First-principles data

Task: estimate the PBEsol result for ZnV2O6 (space group C2) (+2.25% biaxial strain in the (001) plane) (remark: doubtful: the k-points may have missed a band edge, or a crossing of bands).
Answer: CBM effective mass 4.26 m_0

Q: What does PBEsol give for Sr2AlSbO6 (space group Fm-3m)?
A: The CBM effective mass is 0.28 m_0.

Q: What does PBE give for Sn2HfZrO6 (space group Fm-3m)?
A: The CBM effective mass is 0.25 m_0.

Task: estimate the TPSS result for MgZn2In2O6 (space group R3m) (+2.4% (0001) biaxial strain).
Answer: CBM effective mass 0.19 m_0

Q: What does LAK give for a 2D form of SnBiSbTe4 (uniaxially strained in-plane by +3%, normal to a shortest lattice vector)?
A: The CBM effective mass is 0.18 m_0.

Task: estimate the AM05 result for ScZnAlO4 (space group R3m).
Answer: CBM effective mass 0.40 m_0

Q: What does r2SCAN give for wurtzite magnesia (space group P63mc)?
A: The CBM effective mass is 0.36 m_0.

Q: What does r2SCAN+rVV10 give for HfZrSnO6 (space group P3m1) (at 5 GPa)?
A: The CBM effective mass is 0.71 m_0.